Computed values

SevenNet-0 (machine-learned potential) gives rhombohedral ReTe2 (rhenium ditelluride) (space group R3m, #160) (remark: doubtful: it includes the strain energy of another functional's geometry) a formation enthalpy of 0.04 eV atom⁻¹.

PW91 gives hexagonal CuRh (space group P-6m2, #187) a formation enthalpy of 0.09 eV atom⁻¹.